m-HfO$_{2}$, F$_{O}$–Sc$_{Hf}$, charge 0, on the O site with 3 Hf at 2.04 to 2.14 Å, atom: Hf with 6 O at 2.03 to 2.22 Å and 1 F at 2.13 Å, 2.1 Å from the defect
functional: r²SCAN ΔSCF
remark: such values missed their lab check, which had only other elements; the frozen core may make Hf's shifts 10 to 20% too large
Hf 4f binding energy shift with respect to the pristine bulk: 0.29 eV
initial-state Hf 4f binding-energy shift with respect to the pristine crystal: 0.26 eV
core-hole screening component of the hafnium 4f XPS chemical shift vs. the defect-free crystal: 0.03 eV

HfZrO4 (space group Pc), C on O's site next to W on Hf's site, polar orthorhombic phase, Hf and Zr in alternate (001) planes, charge -2, on the O site with 2 Hf at 2.13 to 2.25 Å and 2 Zr at 2.13 to 2.26 Å, atom: Hf with 6 O at 2.08 to 2.21 Å and 1 C at 2.25 Å, 2.2 Å from the defect
functional: HSE06 ΔSCF on r²SCAN geometries
remark: such values missed their lab check, which had only other elements; the frozen core may make Hf's shifts 10 to 20% too large
Hf 4f binding energy shift with respect to the pristine bulk: -0.96 eV